Q: What does r²SCAN give for Zr3Ir2Au3 (space group P-62m, hexagonal)?
A: The interband contribution to ε_2 at 0.5 eV is 78, the interband contribution to ε_2 at 0.75 eV is 59, the interband contribution to ε_2 at 1 eV is 39, the interband contribution to ε_2 at 1.25 eV is 37, the interband contribution to ε_2 at 1.5 eV is 25 and the interband contribution to ε_2 at 2 eV is 16.

Task: estimate the r2SCAN+rVV10 result for In3Te (space group Pmmn, orthorhombic).
Answer: interband contribution to ε_2 at 0.5 eV 67, interband contribution to ε_2 at 0.75 eV 71, interband contribution to ε_2 at 1 eV 60, interband contribution to ε_2 at 1.25 eV 54, interband contribution to ε_2 at 1.5 eV 53 and interband contribution to ε_2 at 2 eV 32

Task: estimate the r²SCAN result for La3Pd3Ge (space group Imm2, orthorhombic).
Answer: interband contribution to ε_2 at 0.5 eV 48, interband contribution to ε_2 at 0.75 eV 41, interband contribution to ε_2 at 1 eV 46, interband contribution to ε_2 at 1.25 eV 33, interband contribution to ε_2 at 1.5 eV 28 and interband contribution to ε_2 at 2 eV 15

Task: estimate the r²SCAN result for TiTaNiPt (space group P4mm, tetragonal).
Answer: interband contribution to ε_2 at 3 eV 17 and interband contribution to ε_2 at 5 eV 12

Task: estimate the r²SCAN result for HfAl8 (space group I4/mmm).
Answer: interband contribution to ε_2 at 0.5 eV 199, interband contribution to ε_2 at 0.75 eV 132, interband contribution to ε_2 at 1 eV 99, interband contribution to ε_2 at 1.25 eV 70, interband contribution to ε_2 at 1.5 eV 49 and interband contribution to ε_2 at 2 eV 36

Task: estimate the r²SCAN result for β-AuSe (space group C2/m).
Answer: interband contribution to ε_2 at 3 eV 9.2 and interband contribution to ε_2 at 5 eV 12

Task: estimate the r²SCAN result for Pd5Pt6Cu (space group Immm, orthorhombic).
Answer: interband contribution to ε_2 at 0.5 eV 163, interband contribution to ε_2 at 0.75 eV 79, interband contribution to ε_2 at 1 eV 51, interband contribution to ε_2 at 1.25 eV 38, interband contribution to ε_2 at 1.5 eV 30 and interband contribution to ε_2 at 2 eV 19

Q: What does r²SCAN give for Ni3AsSe (space group Pmc21, orthorhombic)?
A: The interband contribution to ε_2 at 0.5 eV is 57, the interband contribution to ε_2 at 0.75 eV is 52, the interband contribution to ε_2 at 1 eV is 36, the interband contribution to ε_2 at 1.25 eV is 27, the interband contribution to ε_2 at 1.5 eV is 24 and the interband contribution to ε_2 at 2 eV is 19.

Task: estimate the r²SCAN result for CaIrIn5 (space group P4/mmm, tetragonal).
Answer: interband contribution to ε_2 at 0.5 eV 33, interband contribution to ε_2 at 0.75 eV 31, interband contribution to ε_2 at 1 eV 35, interband contribution to ε_2 at 1.25 eV 39, interband contribution to ε_2 at 1.5 eV 36 and interband contribution to ε_2 at 2 eV 21

Q: What does r²SCAN give for CaPdAgSn (space group F-43m, cubic)?
A: The interband contribution to ε_2 at 0.5 eV is 26, the interband contribution to ε_2 at 0.75 eV is 10, the interband contribution to ε_2 at 1 eV is 9.1, the interband contribution to ε_2 at 1.25 eV is 9.7, the interband contribution to ε_2 at 1.5 eV is 13 and the interband contribution to ε_2 at 2 eV is 26.

Q: What does r²SCAN give for Zr2AgZn16 (space group R3m, rhombohedral)?
A: The interband contribution to ε_2 at 3 eV is 28 and the interband contribution to ε_2 at 5 eV is 6.9.

Q: What does r²SCAN give for Zr5Si3 (space group I4/mcm, tetragonal)?
A: The interband contribution to ε_2 at 3 eV is 14 and the interband contribution to ε_2 at 5 eV is 11.